Computed values

According to r²SCAN+U, Cu3NiO4 in No. 2 has a ΔEf of -0.90 eV/atom. According to r²SCAN+rVV10, Sc3Si4Bi3 in No. 47 has a V/N of 21.3 Å³ per atom. At the r²SCAN+rVV10 level, ZrAs2Se5 in No. 11 shows a calculated density of 5.17 g/cm^3, an E_hull (compound itself excluded from the hull) of 43 meV per atom and a cohesive energy per atom of 3.84 eV/atom. According to r²SCAN+rVV10, MoMn3AlAs4 in No. 36 (remark: the magnetic order is undecided) has a largest local moment of 3.81 μ_B, a Js of 0.00 T, an absolute spin polarisation at the Fermi level of 0.00 % and an energy gain of the FM state over the most stable alternative spin configuration of -1 meV per magnetic atom.